Simulation summary

compound & space group & case & theory & remark & result \\
\hline
gas-phase reaction ZnH(iBu) → ZnH + iBu & - & - & r²SCAN-D4//PBE0-D3(BJ) & the same calculation in ωB97M-V missed its lab check & bond-breaking enthalpy at 298 K 268.6 kJ mol⁻¹ \\
OH–Si(111) with one OH on every atop site & - & band of the Si-O stretch of OH bonded to Si (mixed with the motion of the slab's own bonds; one mode per cell), 1.2 nm² cell & PBEsol & an idealized termination & harmonic wavenumber 837 1/cm \\
IGZO (InGaZnO$_4$) & P2/m & F–Mg complex (F$_{i}$–Mg$_{Zn}$), Ga and Zn ordered in rows, charge -1, atom: F with 1 Mg at 1.91 Å, 1 Ga at 1.95 Å, 1 Zn at 2.01 Å and 6 O at 2.32 to 2.48 Å, part of the defect & r²SCAN ΔSCF & such values missed their lab check, which had only other elements & ΔE$_B$(F 1s) relative to F_O (q = +1) -2.04 eV; F 1s initial-state CLS vs. F_O (q = +1) -2.62 eV; final-state screening term in ΔE$_B$(F 1s) relative to F_O(q = +1) 0.58 eV \\
neutral Li atom interacting with a neutral N atom in vacuum & - & lowest electronic state found, relative to the separate atoms & scalar-relativistic LDA & not checked against measurements & interatomic potential at 0.6 Å 33.65 eV; interatomic potential at 0.7 Å 21.02 eV; interatomic potential at 0.8 Å 13.75 eV; interatomic potential at 0.9 Å 9.007 eV; interatomic potential at 1 Å 5.735 eV; interatomic potential at 1.1 Å 3.506 eV \\